DFT results

| formula | symmetry | case | functional | theoretical energy gap between occupied and unoccupied states [eV] |
|---|---|---|---|---|
| orthorhombic ordered Rb₀.₅Li₀.₅Cl | Cmcm | neutral Cl on the Li site, 48-atom host supercell | r2SCAN0 | 4.158 |
| Ga7P2As3Sb2 | P1 | Cd substituting for Ga (site 7 of 7), 1 in 14 | PBEsol+D3(BJ) | 0.000 |
| W4MoS10 | R3m | neutral S vacancy (site 6 of 10), 45-atom cell | HSE06+D3(BJ) | 0.561 |
| triclinic ordered PbSn₄Se₂.₅Te₂.₅ | P1 | - | vdW-DF-cx | 0.147 |